First-principles data

Compound & Space group & Theory & Remark & net magnetization [Bohr magnetons per atom] \\
\hline
YCu$_{2}$P$_{2}$ & P$\bar{3}$m1, no. 164 & DFT (r2SCAN) & - & 0.00 \\
Ag2MgSiTe4 & I-42m & r2SCAN+rVV10 & - & 0.00 \\
MnGa & R$\bar{3}$m, no. 166 & DFT (r2SCAN) & - & 0.00 \\
SrZn$_{2}$P$_{2}$ & P$\bar{3}$m1, no. 164 & LAK & - & 0.00 \\
Fe$_{5}$Co$_{3}$ & Im$\bar{3}$m, no. 229 & DFT (r2SCAN) & - & 2.38 \\
rutile tin dioxide & - & DFT (r2SCAN) & - & 0.00 \\
NaCaPO$_{4}$ (sodium calcium phosphate) & Cmcm, no. 63 & DFT (r2SCAN) & - & 0.00 \\
ordered Sn$_{0.5}$Ge$_{0.5}$Te & R$\bar{3}$m, no. 166 & r2SCAN+rVV10 & - & 0.00 \\
CuInSiS$_{4}$ & I$\bar{4}$, no. 82 & DFT (r2SCAN) & - & 0.00 \\
Bi$_{2}$Sn$_{3}$Te$_{6}$ & R$\bar{3}$m, no. 166 & r2SCAN+rVV10 & - & 0.00 \\
In$_{4}$GeS$_{3}$ & I4/mmm, no. 139 & DFT (r2SCAN) & - & 0.00 \\
FeCo$_{4}$Al & P3m1, no. 156 & DFT (r2SCAN) & - & 1.61 \\
MnGaAl$_{3}$ & R$\bar{3}$m, no. 166 & DFT (r2SCAN) & - & 0.00 \\
ScBC & Cmcm, no. 63 & DFT (r2SCAN) & - & 0.00 \\
Rb2AlH5 & P4/mmm & DFT (r2SCAN) & - & 0.00 \\
PrAg5Al7 & Imm2 & DFT (r2SCAN) & 4f moments left out & 0.00 \\